[DFT-PBE] CrCdSTe (space group P3m1, No. 156): DOS within ~0.2 eV of EF = 0.554 states/eV per atom, mean Fermi velocity ⟨vF⟩ = 3.442 10⁵ m/s, spin polarization ratio near the Fermi energy = 2.92 %, highest spin moment of any atom = 3.300 Bohr magnetons